HSE06 run on RaCrS2 (P4/nmm), +1.5% biaxial strain in the (001) plane finished: net spin moment = 1.0 Bohr magnetons per atom
SevenNet-l3i5 (machine-learned potential) run on La4Rh4InGa (C2/m) finished: formation energy from the elements = -0.8 eV/atom
PBEsol run on Ti4CoNi3 (Cm), Cm ordered phase, 50% dissimilar pairs finished: volume per atom = 13 A^3/atom
r2SCAN run on KAgCl3 (R-3c), starting from the R3c structure (remark: doubtful: two programs disagree under PBEsol) finished: optical reflectivity at a wavelength of 589 nm = 23.24 %
r2SCAN run on Mn7Al2O6 (C2/m) finished: net spin moment = 1.8 Bohr magnetons per atom
r2SCAN run on Cu5AuAg2In6Sn2 (Fmm2), -1.2% (010) biaxial strain (remark: doubtful) finished: electronic density of states near the Fermi level (within about 0.4 eV) = 0.296 states/eV per atom, strain energy = 2.012 meV atom⁻¹
optB88-vdW run on TaPtS4 (P2/m), external pressure of 1 GPa finished: electronic density of states near the Fermi level (within about 0.2 eV) = 0.562 states/eV per atom
rev-vdW-DF2 run on WMoAs2Br2 (P3m1), -2% (0001) biaxial strain finished: electron effective mass m* = 0.40 m_0
vdW-DF2 run on BaHfS3 (R-3) finished: theoretical E_g^dir = 2.633 eV
PBEsol+DMFT run on Ni2Cu3 (Immm) finished: largest long-lived d-shell local moment in the paramagnetic state = 0.239 Bohr magnetons, largest instantaneous d-shell moment m_inst = 1.001 Bohr magnetons, m*/m_band = 1.875
LDA run on P2S3 (P2_1/c), constrained to the As2S3 lattice finished: theoretical E_g^dir = 1.982 eV
r2SCAN run on Fe13Ga3 (Amm2), external pressure of 5 GPa finished: net spin moment = 2.1 Bohr magnetons per atom
MACE-MPA-0 (machine-learned potential) run on Tl2LiMnH6 (P-3m1), external pressure of 2 GPa finished: volume per atom = 12 A^3/atom
WC run on Mg2Sc2Li (I4/mmm), +3% equibiaxial strain in (100), other strain components zero finished: electronic density of states near the Fermi level (within about 0.2 eV) = 1.115 states/eV per atom
PBEsol run on ZnCd3S4 (I-42m) finished: formation energy from the elements = -0.7 eV/atom
PBEsol run on MoSi3C4 (Fmm2), ordered, space group Aem2 finished: electronic density of states near the Fermi level (within about 0.4 eV) = 0.393 states/eV per atom, degree of spin polarisation around E_F = 16.09 %, max. atomic spin moment m_s = 1.058 Bohr magnetons, energy relative to the ordered Pmm2 structure = 77.33 meV atom⁻¹